Simulation summary

Calculations on Al<sub>3</sub>CuNi<sub>2</sub>Hf<sub>3</sub> (P-62m) with DFT (r2SCAN) yield an E<sub>form</sub> of -0.6 eV atom⁻¹.
With DFT (PBE), we obtain for OsSi2 (Fm-3m) an E<sub>form</sub> of -0.1 eV atom⁻¹. Experimentally, OsSi2 (Cmce) has a formation enthalpy of -114.7 kJ/mol.
Calculations on AgNi2Cl7 (P-3) with DFT (r2SCAN) yield an E<sub>form</sub> of -0.8 eV atom⁻¹.
Calculations on Ce<sub>3</sub>B<sub>10</sub>C<sub>4</sub> (Amm2) with DFT (r2SCAN) yield an E<sub>form</sub> of -0.5 eV atom⁻¹.
With r2SCAN+rVV10, we obtain for B<sub>14</sub>Se<sub>2</sub>S<sub>3</sub> (Cm) an E<sub>form</sub> of -0.2 eV atom⁻¹.
Calculations on Ga<sub>2</sub>Lu<sub>2</sub>SrO<sub>7</sub> (I4/mmm) with DFT (r2SCAN) yield an E<sub>form</sub> of -2.9 eV atom⁻¹.
With DFT (r2SCAN), we obtain for Be<sub>2</sub>Pd<sub>2</sub>Ru (I4/mmm) an E<sub>form</sub> of -0.3 eV atom⁻¹.
Calculations on SnNiCo (P6<sub>3</sub>/mmc) with DFT (r2SCAN) yield an E<sub>form</sub> of 0.1 eV atom⁻¹.
Calculations on Ga<sub>3</sub>Fe<sub>8</sub>CoO<sub>16</sub> (P1) with r2SCAN+U yield an E<sub>form</sub> of -1.8 eV atom⁻¹.
With DFT (r2SCAN), we obtain for Gd<sub>4</sub>Ba<sub>3</sub>O<sub>9</sub> (R3) an E<sub>form</sub> of -3.4 eV atom⁻¹.
With r2SCAN+U, we obtain for Co<sub>3</sub>Mg<sub>2</sub>O<sub>5</sub> (P-1) an E<sub>form</sub> of -2.0 eV atom⁻¹.
With DFT (r2SCAN), we obtain for EuRhAlH (P4/nmm) an E<sub>form</sub> of -0.7 eV atom⁻¹.
With DFT (r2SCAN), we obtain for Ir<sub>3</sub>LuB<sub>2</sub> (P6/mmm) an E<sub>form</sub> of -0.7 eV atom⁻¹.
With DFT (r2SCAN), we obtain for VTh<sub>2</sub>CrS<sub>6</sub> (P2<sub>1</sub>/c) an E<sub>form</sub> of -1.8 eV atom⁻¹.
Calculations on KNbCl6 (P-6c2) with r2SCAN+rVV10 yield an E<sub>form</sub> of -1.8 eV atom⁻¹.
Calculations on K(HF)2(BF4) (C2/c) with r2SCAN+rVV10 yield an E<sub>form</sub> of -2.6 eV atom⁻¹.